Crystal  Space group  Functional  Result
Ca3Zr2NbN6  #12  DFT (r2SCAN)  unscreened Drude plasma energy 3.54 eV; smallest principal Drude plasma energy ħω_p 3.44 eV; position of the lowest plasmon resonance 1.30 eV; transparency bandwidth above the plasmon resonance 0.99 eV; solar-weighted absorptance of an optically thick sample 64 %; visible light transmission (VLT) through a 10 nm film 76 %
Sc5Al2  R-3m  DFT (r2SCAN)  unscreened Drude plasma energy 2.04 eV; smallest principal Drude plasma energy ħω_p 1.70 eV; position of the lowest plasmon resonance 13.72 eV; solar-weighted absorptance of an optically thick sample 44 %; visible light transmission (VLT) through a 10 nm film 24 %; energy width ΔE of the hyperbolic window 0.00 eV
CaLa4N4  I4/m  DFT (r2SCAN)  unscreened Drude plasma energy 2.55 eV; smallest principal Drude plasma energy ħω_p 2.29 eV; position of the lowest plasmon resonance 11.31 eV; solar-weighted absorptance of an optically thick sample 72 %; visible light transmission (VLT) through a 10 nm film 68 %; energy width ΔE of the hyperbolic window 0.00 eV
PdAuSn4  #14  DFT (r2SCAN)  unscreened Drude plasma energy 4.74 eV; smallest principal Drude plasma energy ħω_p 4.18 eV; position of the lowest plasmon resonance 11.77 eV; LSPR quality factor −ε′/ε″ (λ = 633 nm) 0.43; solar-weighted absorptance of an optically thick sample 29 %; visible light transmission (VLT) through a 10 nm film 14 %
L12 Cu3Ag  #221  DFT (r2SCAN)  unscreened Drude plasma energy 8.52 eV; position of the lowest plasmon resonance 8.99 eV; LSPR quality factor −ε′/ε″ (λ = 633 nm) 1.7; solar-weighted absorptance of an optically thick sample 18 %; visible light transmission (VLT) through a 10 nm film 44 %; average imaginary part of the interband relative permittivity (800–2500 nm) 3.7
Ba2NiRuGa6  #166  DFT (r2SCAN)  unscreened Drude plasma energy 1.99 eV; smallest principal Drude plasma energy ħω_p 1.68 eV; position of the lowest plasmon resonance 12.28 eV; solar-weighted absorptance of an optically thick sample 46 %; visible light transmission (VLT) through a 10 nm film 24 %; energy width ΔE of the hyperbolic window 0.00 eV
Ni2SnGe  #57  DFT (r2SCAN)  unscreened Drude plasma energy 5.73 eV; smallest principal Drude plasma energy ħω_p 4.98 eV; position of the lowest plasmon resonance 16.85 eV; LSPR quality factor −ε′/ε″ (λ = 633 nm) 0.07; solar-weighted absorptance of an optically thick sample 37 %; visible light transmission (VLT) through a 10 nm film 26 %
SrAg2Au3  #191  DFT (r2SCAN)  unscreened Drude plasma energy 6.03 eV; smallest principal Drude plasma energy ħω_p 5.37 eV; position of the lowest plasmon resonance 2.72 eV; transparency bandwidth above the plasmon resonance 0.00 eV; LSPR quality factor −ε′/ε″ (λ = 633 nm) 1.7; solar-weighted absorptance of an optically thick sample 27 %
ScAgGa2  #63  DFT (r2SCAN)  unscreened Drude plasma energy 4.31 eV; smallest principal Drude plasma energy ħω_p 3.83 eV; position of the lowest plasmon resonance 13.75 eV; solar-weighted absorptance of an optically thick sample 43 %; visible light transmission (VLT) through a 10 nm film 22 %; energy width ΔE of the hyperbolic window 0.00 eV
Co5Ni3  #65  DFT (r2SCAN)  unscreened Drude plasma energy 6.82 eV; smallest principal Drude plasma energy ħω_p 6.73 eV; position of the lowest plasmon resonance 11.98 eV; LSPR quality factor −ε′/ε″ (λ = 633 nm) 0.46; solar-weighted absorptance of an optically thick sample 29 %; visible light transmission (VLT) through a 10 nm film 20 %
BaPtAl9  P63/mmc  DFT (r2SCAN)  unscreened Drude plasma energy 3.97 eV; smallest principal Drude plasma energy ħω_p 3.58 eV; position of the lowest plasmon resonance 13.33 eV; LSPR quality factor −ε′/ε″ (λ = 633 nm) 0.22; solar-weighted absorptance of an optically thick sample 33 %; visible light transmission (VLT) through a 10 nm film 13 %
BaSr2Mg2In2  #166  DFT (r2SCAN)  unscreened Drude plasma energy 1.71 eV; smallest principal Drude plasma energy ħω_p 1.62 eV; position of the lowest plasmon resonance 9.65 eV; LSPR quality factor −ε′/ε″ (λ = 633 nm) 0.06; solar-weighted absorptance of an optically thick sample 48 %; visible light transmission (VLT) through a 10 nm film 31 %
LaPdAuAl2  #129  DFT (r2SCAN)  unscreened Drude plasma energy 4.31 eV; smallest principal Drude plasma energy ħω_p 2.69 eV; position of the lowest plasmon resonance 12.96 eV; LSPR quality factor −ε′/ε″ (λ = 633 nm) 0.41; solar-weighted absorptance of an optically thick sample 37 %; visible light transmission (VLT) through a 10 nm film 34 %
BaGaAl  #129  DFT (r2SCAN)  unscreened Drude plasma energy 2.64 eV; smallest principal Drude plasma energy ħω_p 0.98 eV; position of the lowest plasmon resonance 10.86 eV; solar-weighted absorptance of an optically thick sample 46 %; visible light transmission (VLT) through a 10 nm film 19 %; energy width ΔE of the hyperbolic window 0.13 eV
Ca3Rh2Bi4  #12  r²SCAN+rVV10  unscreened Drude plasma energy 2.59 eV; smallest principal Drude plasma energy ħω_p 1.67 eV; position of the lowest plasmon resonance 13.58 eV; solar-weighted absorptance of an optically thick sample 49 %; visible light transmission (VLT) through a 10 nm film 35 %; energy width ΔE of the hyperbolic window 0.00 eV
Sc2PtCu2AuAl2  P-4m2  DFT (r2SCAN)  unscreened Drude plasma energy 4.87 eV; position of the lowest plasmon resonance 14.39 eV; LSPR quality factor −ε′/ε″ (λ = 633 nm) 0.66; solar-weighted absorptance of an optically thick sample 41 %; visible light transmission (VLT) through a 10 nm film 41 %; energy width ΔE of the hyperbolic window 0.00 eV